r2SCAN ΔSCF on r2SCAN+rVV10 geometries predicts that a C atom (in C5HCuF6O2; bonded to H and 2 C) of the adsorbed product of the step O-H* + Cu(hfac)2 → O-Cu(hfac)* + Hhfac on α-cristobalite SiO2(101) with 4.9 single silanols per nm² (coverage 0.61 per nm²) (remark: its lab check passed, but had no case like this; the product may have lower forms) has a C 1s core ionization energy (relative to the vacuum level of the surface with no adsorbate, calibrated using one experimental peak) of 291.14 eV.

PBEsol ΔSCF on r2SCAN+rVV10 geometries gives a C atom (in C8H12Pt; bonded to H, 2 C and Pt) of reacted Pt(MeCp)Me3 (split into C9H15Pt (on N and Si) and H (on N)) on bare (0001) face of beta-Si3N4 (surface coverage 0.67 nm⁻²) (remark: its lab check passed, but had no case like this; the surface is metastable, as it has a lower form; other products may be lower; less sure, as electrons probably drifted into a level that the hole pulls down) a C 1s core ionization energy (relative to the vacuum level of the surface with no adsorbate, calibrated using one experimental peak) of 291.30 eV.

RPBE ΔSCF on r2SCAN+rVV10 geometries gives a C atom (bonded to 3 H and C) of intact adsorbed BuPO3H2 on Ru(0001) with a quarter monolayer of atomic oxygen adsorbed at hcp hollows in a (2×2) arrangement (surface coverage 0.57 nm⁻²) (remark: its lab check passed, but had no case like this) a BE(C 1s) relative to the Fermi edge with single-line experimental calibration of 284.23 eV.

PBEsol ΔSCF on r2SCAN+rVV10 geometries predicts that a C atom (in C5H7O2; bonded to O and 2 C; one of 2 alike) of reacted acetylacetone (enol) (split into C5H7O2 (on Al) and H (on O)) on hydroxylated α-Al2O3(1-102) surface with 4.1 terminal and 4.1 bridging OH groups per nm² (surface coverage 0.82 nm⁻²) (remark: other products may be lower) has a C 1s core ionization energy (relative to the vacuum level of the surface with no adsorbate, calibrated using one experimental peak) of 292.17 eV.

r2SCAN ΔSCF on r2SCAN+rVV10 geometries gives a C atom (in C16H41HfN4; bonded to 2 H, N and C; C-N 1.47 Å, C-C 1.52 Å; one of 5 alike) of reacted Hf(NEt2)4 (turned into C16H41HfN4 (with H from the slab, on O)) on hydroxylated m-HfO2(-111) slab with 2.3 singly coordinated and 2.3 bridge-bonded OH groups per nm² of surface (surface coverage 0.57 nm⁻²) (remark: its lab check passed, but had no case like this; other products may be lower) a C 1s core ionization energy (relative to the vacuum level of the surface with no adsorbate, calibrated using one experimental peak) of 290.24 eV.